With PET-MAD-S 1.6 (machine-learned potential), we obtain for triclinic ZnTlAlSe3Te (#1) (biaxially strained by -1.5% in the (001) plane) a volume per atom of 27.4 Å^3/atom.